First-principles data

the reaction MoHCp(CO)3* → MoHCp(CO)2* + CO* on Mo(110) precovered with 9.1 CO per nm² (cell cross-section 1.75 nm^2) was studied in rev-vdW-DF2 (remark: this method missed its lab check on clean surfaces' barriers; the saddle has no imaginary mode on a rigid slab; any barrier to entering the layer is left out), where its energy of the activated complex relative to the reactant in the gas phase equals -4.03 eV.

Within optB88-vdW//rev-vdW-DF2, the reaction Ru(CH2CHCH2)2(cod)* → Ru(cyclo[CCH2CH2CHCHCH2CH2CH])(CH2CHCH2)2* + H* on Ru(0001) precovered with 10.1 H per nm² (1.59 nm² cell, cod: 1,5-cyclooctadiene) (remark: the same calculation in rev-vdW-DF2 missed its lab check on clean surfaces' barriers; the search may have missed a lower arrangement of the layer; any barrier to entering the layer is left out) is found to have an energy of the activated complex relative to the reactant in the gas phase of 0.02 eV.

Within rev-vdW-DF2, the formation of CH3C(CH3)OH* and H* from CH3CH(CH3)OH* on the Ir(111) slab with Cp preadsorbed at a surface density of 1.9 nm⁻² (cell cross-section 1.61 nm^2) (remark: this method missed its lab check on clean surfaces' barriers; the layer has a lower arrangement that the search missed; any barrier to entering the layer is left out) is found to have an energy of the activated complex relative to the reactant in the gas phase of 0.11 eV.

the elementary step MoBr4* → MoBr3* + Br* on the Si-terminated (110) surface of Mo3Si at a preadsorbed Si coverage of 8.9 nm⁻² (cell cross-section 1.35 nm^2) was studied in rev-vdW-DF2 (remark: this method missed its lab check on clean surfaces' barriers; the saddle has no imaginary mode on a rigid slab), where its energy of the activated complex relative to the reactant in the gas phase equals -2.61 eV.

Within optB88-vdW//rev-vdW-DF2, the reaction Sc(Me-amd)3* → Sc(Me-amd)2* + Me-amd* on Al/Sc-terminated Al3Sc(111) precovered with 2.0 Me-amd per nm² (2.03 nm² cell, Me-amd: N,N'-dimethylacetamidinate) (remark: the same calculation in rev-vdW-DF2 missed its lab check on clean surfaces' barriers; the layer rearranges into a higher form than its reference, and a lower one may exist; any barrier to entering the layer is left out) is found to have an energy of the activated complex relative to the reactant in the gas phase of -0.18 eV.

the reaction ZrCpCl3* → Zr(cyclo[CCHCHCHCH])Cl3* + H* on Si-terminated ZrSi2(021) (axes c < a < b) was studied in RPBE//rev-vdW-DF2 (remark: the barrier may be too low, as DFT didn't follow the whole path), where its energy of the activated complex relative to the reactant in the gas phase equals 1.43 eV.

Within rev-vdW-DF2, the reaction AlH(CH3)2* → AlH(CH3)* + CH3* on Al/Ni-terminated NiAl(110) precovered with 3.0 (EtCp) per nm² (cell cross-section 1.64 nm^2) (remark: this method missed its lab check on clean surfaces' barriers; the saddle has no imaginary mode on a rigid slab; any barrier to entering the layer is left out) is found to have an energy of the activated complex relative to the reactant in the gas phase of -0.74 eV.

Within rev-vdW-DF2, the reaction NiCp2* → Ni(Cp)* + (Cp)* on Ni/Si-terminated NiSi(111) precovered with 2.6 N(CH3)2 per nm² (cell cross-section 1.54 nm^2) (remark: this method missed its lab check on clean surfaces' barriers; any barrier to entering the layer is left out; only an estimate, as no saddle converged) is found to have an energy of the activated complex relative to the reactant in the gas phase of 0.21 eV.

Within optB88-vdW//rev-vdW-DF2, the reaction Rh(EtCp)(cod)* → Rh(cod)* + (EtCp)* on Rh(111) precovered with 5.7 NH per nm² (1.57 nm² cell, cod: 1,5-cyclooctadiene) (remark: the same calculation in rev-vdW-DF2 missed its lab check on clean surfaces' barriers; any barrier to entering the layer is left out; the saddle is mainly another motion than the bond's breaking) is found to have an energy of the activated complex relative to the reactant in the gas phase of 0.08 eV.

the reaction Si2H6* → 2 SiH3* on Co/Si-terminated CoSi(100) precovered with 0.6 iPr-dad per nm² (1.56 nm² cell, iPr-dad: 1,4-diisopropyl-1,4-diazabutadiene) was studied in r2SCAN+rVV10//rev-vdW-DF2 (remark: the same calculation in rev-vdW-DF2 missed its lab check on clean surfaces' barriers; the slab's lower magnetic state isn't used), where its energy of the activated complex relative to the reactant in the gas phase equals -1.86 eV.

Within optB88-vdW//rev-vdW-DF2, the reaction SiH3N(CH3)2* → SiH2N(CH3)2* + H* on Si-terminated tetragonal MoSi2(112) precovered with 5.6 I per nm² (1.24 nm² cell) (remark: the same calculation in rev-vdW-DF2 missed its lab check on clean surfaces' barriers; the surface itself rearranges; the layer rearranges into a higher form than its reference, and a lower one may exist; the search may have missed a lower arrangement of the layer; any barrier to entering the layer is left out) is found to have an energy of the activated complex relative to the reactant in the gas phase of 0.17 eV.

Cl loss from Al(CH3)2Cl* to give Al(CH3)2* and Cl* on the Al-terminated (100) facet of RuAl already carrying 13.0 F adatoms per nm² (cell cross-section 1.07 nm^2) was studied in r2SCAN+rVV10//rev-vdW-DF2 (remark: the same calculation in rev-vdW-DF2 missed its lab check on clean surfaces' barriers; the layer rearranges into a higher form than its reference, and a lower one may exist; any barrier to entering the layer is left out), where its energy of the activated complex relative to the reactant in the gas phase equals -1.29 eV.

Within optB88-vdW//rev-vdW-DF2, the reaction SiHCl3* → SiHCl2* + Cl* on Si-terminated C54-TiSi2(111) precovered with 10.3 Cl per nm² (1.36 nm² cell) (remark: the same calculation in rev-vdW-DF2 missed its lab check on clean surfaces' barriers; the layer has a lower arrangement that the search missed; the surface itself rearranges; counts from the reactant's rearranged layer; the top may be too high, as its layer is in a higher form than the reactant's; may include a further rebuilding of the surface) is found to have an energy of the activated complex relative to the reactant in the gas phase of 1.75 eV.

the reaction SiH3N(CH3)2* → SiH2N(CH3)2* + H* on Si-terminated PtSi(011) (axes b < a < c) precovered with 3.8 N(CH3)2 per nm² (cell cross-section 1.58 nm^2) was studied in r2SCAN+rVV10//rev-vdW-DF2 (remark: the same calculation in rev-vdW-DF2 missed its lab check on clean surfaces' barriers; any barrier to entering the layer is left out), where its energy of the activated complex relative to the reactant in the gas phase equals -0.46 eV.

Within optB88-vdW//rev-vdW-DF2, the reaction AlCpI2* → AlCpI* + I* on Al/Co-terminated CoAl(110) (remark: the same calculation in rev-vdW-DF2 missed its lab check; close to its periodic image, so may depend on the cell's size) is found to have an energy of the activated complex relative to the reactant in the gas phase of -3.55 eV.

the reaction SiCl4* → SiCl3* + Cl* on Si-terminated MnP-type RhSi(011) (axes b < a < c) precovered with 10.1 F per nm² (cell cross-section 1.58 nm^2) was studied in rev-vdW-DF2 (remark: this method missed its lab check on clean surfaces' barriers; the layer has a lower arrangement that the search missed; the saddle has no imaginary mode on a rigid slab; the surface itself rearranges; counts from the reactant's rearranged layer; the top may be too high, as its layer is in a higher form than the reactant's; may include a further rebuilding of the surface; the saddle is mainly another motion than the bond's breaking), where its energy of the activated complex relative to the reactant in the gas phase equals 1.67 eV and its TS energy shift, covered minus clean surface, gas-referenced equals 1.22 eV.